Simulation summary

| compound | symmetry | system | theory | remark | surface energy σ [J m-2] |
|---|---|---|---|---|---|
| antifluorite Li2S (1 1 0) surface | Fm-3m, no. 225 | slab thickness = 16.1 Å | PBEsol+D3(BJ) | - | 0.91 |
| CsHSe (11-20) surface | R3m, no. 160 | slab thickness = 8.4 Å | DFT (LDA) | - | 0.24 |
| ZnBeS2 (1 1 0) surface | I-42d, no. 122 | slab thickness = 5.4 Å | DFT (LDA) | doubtful: it includes the strain energy of another functional's geometry | 0.92 |
| Cu4Ag5 (10-10) surface | P31m, no. 157 | slab thickness = 16.5 Å | DFT-PBEsol | - | 1.26 |
| Sn2Zn2GeO8 (1 0 0) surface | C2/m, no. 12 | slab thickness = 10.4 Å | DFT-r2SCAN | doubtful: it includes the strain energy of another functional's geometry | 0.35 |
| ordered Cd0.8Hg0.2Te (0 1 0) surface | Cm, no. 8 | slab thickness = 9.2 Å | DFT-r2SCAN | - | 0.24 |
| ErTiSi | P4/nmm | (001) surface, 7.5 Å film | PET-OMat-S (machine-learned potential) | - | 0.58 |
| Sn2Sc2Mg (1 0 0) surface | P4/mbm, no. 127 | slab thickness = 7.4 Å | DFT-r2SCAN | - | 1.17 |